{"compound": "SnGe6SeS4Te2", "space_group": "Imm2", "method": "BLYP", "remark": "doubtful: it includes the strain energy of another functional's geometry", "energy of mixing from SnGe6Se5Te2 and SnGe6S5Te2 in the Imm2 structure [meV/atom]": 5.753}
{"compound": "SnGe6Se3S2Te2", "space_group": "Imm2", "method": "HSE06 hybrid DFT", "remark": "doubtful: it includes the strain energy of another functional's geometry", "energy of mixing from SnGe6Se5Te2 and SnGe6S5Te2 in the Imm2 structure [meV/atom]": 1.734}
{"compound": "SnGe6Se2S3Te2", "space_group": "Imm2", "method": "HSE06 hybrid DFT", "remark": "doubtful: it includes the strain energy of another functional's geometry", "energy of mixing from SnGe6Se5Te2 and SnGe6S5Te2 in the Imm2 structure [meV/atom]": 6.317}